## GeCrTe3, Al substituting for Cr in a sheet, 25% Al
PBE+U results
total magnetization of the cell: 9 Bohr magnetons
largest atomic spin magnetic moment: 3.577 Bohr magnetons

## Al₃PAs₂ (Imm2, orthorhombic), neutral Al(As), 30 atoms/cell
PBE+D3 results
remark: doubtful: the moment doesn't fit the electron count, so bands are partly filled on this k-mesh
total magnetization of the cell: 1.535 Bohr magnetons
largest atomic spin magnetic moment: 0.527 Bohr magnetons

## chalcopyrite AgGaSe2 (I-42d), Sb substituting for Se, 25% Sb
revTPSS results
remark: doubtful: the moment doesn't fit the electron count, so bands are partly filled on this k-mesh
total magnetization of the cell: 0.598 Bohr magnetons
largest atomic spin magnetic moment: 0.125 Bohr magnetons

## 8H-SiC, P(C) (site 2 of 4), x_P = 3.12%
PBEsol results
remark: doubtful
total magnetization of the cell: 0.251 Bohr magnetons
largest atomic spin magnetic moment: 0.006 Bohr magnetons

## cubic perovskite KZnF₃, Ag(Zn), 1/8 substitution
vdW-DF-cx results
total magnetization of the cell: 0.997 Bohr magnetons
largest atomic spin magnetic moment: 0.473 Bohr magnetons

## ordered Ge₀.₂₅Si₀.₇₅O₂ (Cmmm, orthorhombic), Ag(Si) (site 1 of 2), 1/6 substitution
LDA results
remark: doubtful
total magnetization of the cell: 0.500 Bohr magnetons
largest atomic spin magnetic moment: 0.178 Bohr magnetons

## YSc₂In₂N₅ (Immm, orthorhombic), Si(N) (next to 2 In and 4 Sc), x_Si = 4%
r2SCAN results
total magnetization of the cell: 1 Bohr magnetons
largest atomic spin magnetic moment: 0.239 Bohr magnetons

## ordered Mg₀.₂₅Zn₀.₇₅O (P3m1, trigonal), neutral V(Zn) (site 4 of 6), 48 atoms/cell
PBEsol results
remark: doubtful: the moment doesn't fit the electron count, so bands are partly filled on this k-mesh
total magnetization of the cell: 1.604 Bohr magnetons
largest atomic spin magnetic moment: 0.272 Bohr magnetons